r2SCAN+rVV10 gives orthorhombic As1 Ba2 Mg1 P1 in Cmc2_1, orthorhombic a pressure coefficient of the band gap dE_g/dP of -27.2 meV/GPa, a calculated change in band gap per unit volumetric strain of 1.09 eV and a K of 40.1 GPa. r²SCAN gives hexagonal Nb in P6_3/mmc, hexagonal an ε2^inter(3 eV) of 20 and an ε2^inter(5 eV) of 15.